First-principles data

Formula  Symmetry  System  Method  Remark  Result
H₂LaNiSn  P6₃/mmc  -  r2SCAN  -  atomic volume 15 Å³/atom
ordered In₀.₅Ga₀.₅AlO₃  C2/c  -  r2SCAN  -  formation enthalpy -2.5 eV atom⁻¹
F₇SbTl₂  P1̄  -  a learned potential, on a structure that the potential relaxed and DFT didn't  -  MLIP-relaxed volume (no DFT relaxation) 17.86 Å³/atom; ΔE_f with both energy and relaxation from an ML potential instead of DFT -2.252 eV atom⁻¹; machine-learned force field energy above the hull of competing phases (MLFF-optimised geometry, not optimised by DFT) 1 meV per atom
AlB2  P6/mmm  -  derived from r²SCAN, and from the RPA on the lowest face (on RPBE's orbitals, with r²SCAN's relaxation)  -  product of shear modulus and interatomic spacing divided by the surface energy in the random phase approximation 21.6
BHgSc  R3̄m  -  r2SCAN  -  atomic volume 16 Å³/atom
La₂Tl  Pnma  -  r2SCAN  -  mass density 8.02 g/cm^3; energy above the convex hull of competing phases 5 meV per atom; cohesion energy 3.74 eV atom⁻¹; total DOS at the Fermi energy 0.85 per eV per atom
GaIr₅Nb₃Ta  P2/m  -  LDA  -  shear elastic modulus 104 GPa; Young's modulus 277 GPa
Hf₂PSi₇Zr₂ (001) surface  C2/m  slab: large  r2SCAN  -  E_ad of H using r²SCAN -0.54 eV; E_ad of S using r²SCAN -1.18 eV; r2SCAN adsorption energy of H relative to that of S 0.63 eV
Ir₅La₁₂O₃₆U  P1̄  -  r2SCAN  -  bulk modulus K 73 GPa
Ga₂Ir₅La₂ (101̄7) surface  R3̄m  -  r2SCAN  -  surface energy σ 1.6 J/m^2
Sr2ZrGeO6  I4/m  -  PBE0  -  formation enthalpy -2.9 eV atom⁻¹
CuPSe₂  C2/c  -  r²SCAN+rVV10  -  formation enthalpy -0.2 eV atom⁻¹
Co₆KSc₈Te₂  P4/mmm  -  r2SCAN  -  atomic volume 20 Å³/atom
BrClF₈Rb₂  Immm  -  r2SCAN  -  hole polaron level depth (ε_pol − E_VBM) 3.13 eV; self-trapping energy E_ST of a hole 1.19 eV
MoMn7As2  P4mm  (001) surface, slab: large  r2SCAN  -  E_ad of H using r²SCAN -0.26 eV; E_ad of S using r²SCAN -0.76 eV; r2SCAN adsorption energy of H relative to that of S 0.50 eV
ZnBeTeSe  R3m  -  HSE06+D3  -  theoretical band gap 2.6 eV
Al₃LaTe₆ (100) surface  P4/ncc  -  r²SCAN+rVV10  -  valence band maximum below the vacuum level 5.8 eV
pyrochlore Hg₂O₇Ru₂ (111) surface  -  slab: large  RPBE  -  adsorption energy of OH calculated with the RPBE functional 0.58 eV; adsorption energy of OOH calculated with the RPBE functional 3.64 eV; E_ads(OH) − E_ads(OOH) (RPBE) -3.05 eV
As₃Ti₃V₂  P6₃/mcm  -  r²SCAN+rVV10  the magnetic order is undecided  largest local moment 0.20 μB; magnetization 0.04 T; magnitude of the spin polarisation of the Fermi-level density of states 3 %
Ag₁₁In₄Sm₅  I4/m  -  r2SCAN  -  formation enthalpy -0.4 eV atom⁻¹
Cs₂Cu₂O₆SiTi  P2/c  -  r²SCAN+rVV10  -  net spin moment 0.0 μB/atom
SrAgCuSiSe4  I-4  (001) surface  r²SCAN+rVV10  may be polar  surface energy σ 0.7 J/m^2
As₃Bi₂O₁₂Sb₃  Pc  -  r2SCAN  -  atomic volume 17 Å³/atom
Ti29N35  I4/m  (001) surface  r2SCAN  -  WF 3.9 eV
Cs₂F₂O₁₁Sr₃Ti₄ (120) surface  Amm2  -  r²SCAN+rVV10  perhaps lowered by a distortion  surface energy σ 1.1 J/m^2
GeMo2O6  P42/mnm  -  r2SCAN  -  theoretical band gap 0.0 eV
Ba₄CsNb₁₃O₂₂  I4mm  -  r2SCAN  -  atomic volume 14 Å³/atom
AuBi₁₀LaO₂₈Ta₄  P1  -  r2SCAN  -  shear elastic modulus 57 GPa; Young's modulus 143 GPa
F₇NaY₂  R3̄m  -  r2SCAN  -  net spin moment 0.0 μB/atom
CrPO4  C2/m  -  r2SCAN  -  theoretical band gap 2.2 eV
B₆CrY₂  Pbam  -  r2SCAN  -  shear elastic modulus 182 GPa; Young's modulus 412 GPa
Ni6IrAl6Si2  R-3m  -  r2SCAN  -  theoretical band gap 0.0 eV